First-principles data

Nb₃S₅ (P1), V_S (q = 0) center (site 5 of 10), supercell size: 32 atoms / hybrid DFT (HSE06) / calculated gap between filled and empty levels: 0.168 eV
LiCaSb (Pnma), Cd_Li center, 1 of 8 replaced / hybrid DFT (HSE06) / calculated gap between filled and empty levels: 0.000 eV
ordered HgS₀.₇₅Se₀.₂₅ (P3m1), Cl_Se center (site 2 of 2), 1 of 6 replaced / DFT (r2SCAN) / calculated gap between filled and empty levels: 0.000 eV
Mg₂GaPN₄ (Pmn2₁), S_N center (site 3 of 3), 1 of 16 replaced / DFT (PBEsol) / calculated gap between filled and empty levels: 0.000 eV